DFT results

1. WMo in P4/nmm, (100) surface, 4.4 Å film: r2SCAN+SOC surface energy σ 3.13 J/m^2
2. orthorhombic Ba3Pd2Ga2 in Immm, (100) slab, 4.3-Å-thick slab: WC (remark: doubtful: it includes the strain energy of another functional's geometry) surface energy σ 0.75 J/m^2
3. tetragonal VIr2Zn in P4/mmm, (110) slab, 7.9-Å-thick slab: r2SCAN+SOC surface energy σ 2.61 J/m^2
4. hexagonal Zr4GaPN2 in P-6m2, (11-20) slab, 8.3-Å-thick slab: PET-OMat-S (machine-learned potential) surface energy σ 1.64 J/m^2
5. monoclinic PtSn2 in P2_1/c, (010) slab, 13.1-Å-thick slab: DFT (PBEsol) surface energy σ 0.93 J/m^2
6. γ′-trinickel aluminide in Pm-3m, (311) slab, 4.2-Å-thick slab: vdW-DF2 (remark: doubtful: it includes the strain energy of another functional's geometry) surface energy σ 1.77 J/m^2
7. rhombohedral Ge2Si7C in R3m, (11-20) slab, 7.5-Å-thick slab: PET-OMAD-S (machine-learned potential) surface energy σ 1.05 J/m^2
8. trigonal MgBe2P2 in P-3m1, (11-20) slab, 10.9-Å-thick slab: BLYP (remark: doubtful: it includes the strain energy of another functional's geometry) surface energy σ 0.57 J/m^2